{"compound": "amorphous InGaZnO4 cooled from the melt at 3 K/ps", "system": "Ga atom (bonded to 4 O; 3.92 Å from the defect) at interstitial H (charge -1; as a hydroxyl; nearest metals Zn at 2.5 Å, In at 2.5 Å, Zn at 2.5 Å, In at 2.6 Å and Zn at 2.6 Å)", "method": "r²SCAN", "remark": "such values missed their lab check; a learned potential made the glass; it may ionize in a larger cell; metals trap two of the electrons, and in HSE06 such forms are almost never as stable as charge +1; includes a lasting rearrangement of the glass", "C_Q (e²qQ/h) of ⁷¹Ga [MHz]": 13.4, "EFG asymmetry parameter η": 0.28}
{"compound": "aqueous conversion of [RuO2(C6H6O7)(H2O)] (trigonal bipyramidal, triplet, ligand bound by 1 alcohol O and 1 carboxyl O, protonated at carboxyl O ×2) to [RuO2(C6H6O7)(H2O)2] (octahedral, triplet, ligand bound by 1 alcohol O and 1 carboxyl O, protonated at carboxyl O ×2)", "system": "balanced by liquid water; ligand, in any protonation state: citrate", "method": "PBE0-D3(BJ)/SMD//B3LYP-D4 with no outer waters", "remark": "not checked against measurements", "Gibbs energy change under standard-state conditions at 25 °C [kJ mol⁻¹]": 26.0}
{"compound": "unsupported (010) nanosheet comprising 6 cationic layers of orthorhombic Pca21-ZrO2", "system": "bulk spontaneous polarization along [001], 1×2 surface supercell, clean faces", "method": "LDA on r2SCAN+rVV10 geometries", "remark": "not checked against measurements; it may have no barrier to the lower form; only metastable", "E_surf (mean of both faces) [J/m²]": 1.95, "energy above the bulk monoclinic (P21/c) polymorph [meV per cation]": 583.9, "vacuum-level difference ΔE_vac between the two sides (absolute value) [eV]": 0.65}
{"compound": "pristine Mo(110)", "system": "band of the symmetric Mo-Si stretch of SiH bonded to three Mo (one mode per cell) at the reacting site before the step Cl* + SiH3* → SiH3Cl (earlier: SiH3Cl dissociates at its bond to Cl), 1.1 nm² supercell", "method": "GGA-PBEsol", "average length of the stretching bonds [angstrom]": 2.528}